Calculated properties

[RPBE] Zn_Al substitution at the Σ3 (111)[1-10] STGB in CsCl-type NiAl, 1.76 solute atoms per nm² (remark: not checked against measurements; the solute's site lies off the boundary plane): segregation energy from the same sort of site in bulk NiAl (negative if bound) (most stable site) = 0.03 eV